Calculated properties

Within rev-vdW-DF2, cyclo[C(CH2CH3)CHCH(O)CHCHCH]* → cyclo[C(CHCH3)CHCH(O)CHCHCH]* + H* on Mo(111) (remark: not checked against measurements) is found to have a reaction energy (each species adsorbed separately) of -0.45 eV.
Within rev-vdW-DF2, the elementary step RhI2* + * → RhI* + I* on Rh(111) (remark: this method puts whole depositions too far uphill) is found to have a reaction energy (each species adsorbed separately) of 0.26 eV.
the reaction Ru(CH2CHCHCH)(PhEt)* → Ru(PhEt)* + CH2CHCHCH* on Ru(0001) (PhEt: ethylbenzene) was studied in rev-vdW-DF2 (remark: this method puts whole depositions too far uphill), where its reaction energy (each species adsorbed separately) equals -0.27 eV.
Within rev-vdW-DF2//r2SCAN+rVV10, the reaction [C6H5O3P]H* + MoCl5 → [C6H5O3P]MoCl4* + HCl at a full inhibitor layer of phenylphosphonic acid (bound by PhPO3H2 + OH* → PC6H6O3* + H2O; 3.4 per nm²) on amorphous SiO2 with 4.1 OH/nm² (cell footprint 1.45 nm²) (remark: not checked against measurements; a chelated product may be lower; one patch of a glass that a learned potential made; the slab has a lower form) is found to have a reaction energy (from the separated reactants to the separated products) of 0.85 eV.
Within r2SCAN+rVV10//rev-vdW-DF2, the reaction CH3NHCH2* → CH3NHCH* + H* on Cu(111) (remark: not checked against measurements) is found to have a reaction energy (each species adsorbed separately) of 0.43 eV.
Within RPBE//rev-vdW-DF2, dissociation of adsorbed SiCHCH2 into CH2CH* and Si* on Al-terminated θ-CuAl2(001) (remark: not checked against measurements) is found to have a reaction energy (each species adsorbed separately) of -0.89 eV.
Within r2SCAN+rVV10, the reaction SiHCl(g) → SiHCl* (addition to dangling bonds; the Si atom bridges the two sites) at the two atoms of one dimer (bare Si and bare Si) on silicon (001)-2x1 passivated with chlorine except at the sites involved (calculated in a cell of 2.36 square nanometers) (remark: not checked against measurements) is found to have a reaction energy (from the separated reactants to the product) of -3.43 eV.
the C–H activation step 1,3-CHD(ad) → c-CH2CHCHCHCHCH(ad) + H(ad) on iridium (211) (chd: 1,3-cyclohexadiene) was studied in r2SCAN+rVV10//rev-vdW-DF2 (remark: not checked against measurements), where its reaction energy (each species adsorbed separately) equals -0.62 eV.